First-principles data

Cs3P2 (C2/c), (11-1) surface
functional: r2SCAN+rVV10
work function: 1.3 eV

Al$_{2}$BiAs (aluminum bismuth arsenide) (#122)
functional: r2SCAN+rVV10
density: 5.23 g/cm³
energy above competing phases: 44 meV/atom
cohesive energy: 3.53 eV/atom